Within evGW0 from r2SCAN, ZnAlON (space group Pmm2) is found to have a smallest direct gap from eigenvalue self-consistent GW0 of 3.39 eV.
Ga3 Li1 Mg6 (space group #186) was studied in DFT (r2SCAN), where its width of the photon-energy interval showing hyperbolic behaviour equals 0.00 eV, its CIELAB chroma equals 0.0, its color coordinate L* equals 90, its color coordinate a* equals 0.00, its color coordinate b* equals 0.0 and its lowest plasma energy ħω_p over all polarisations equals 3.87 eV.
GeTe2Se2S6O18F6 (space group P-1) was studied in HSE06+D3, where its average volume per atom equals 16 A^3/atom.
Cs1 O3 Pa1 (space group #221) was studied in hybrid DFT (HSE06), where its calculated min. direct gap equals 4.95 eV and its ρ_calc equals 7.97 g cm⁻³.
Ge1 O6 Ti1 W1 (space group #1) was studied in r2SCANh, where its calculated electronic band gap equals 2.4 eV.
Fe5 O6 (space group #14) was studied in r2SCAN+U, where its ρ_calc equals 5.56 g cm⁻³ and its energy above the convex hull of competing phases equals 50 meV per atom.
Within DFT (r2SCAN), Ge2 In1 Tb2 (space group #127) is found to have a ρ_calc of 8.43 g cm⁻³, an energy above the convex hull of competing phases of -6 meV per atom and a DOS(EF) of 0.44 per eV per atom.
LaIn3S6 (space group P21/m) was studied in hybrid DFT (HSE06), where its average volume per atom equals 22 A^3/atom.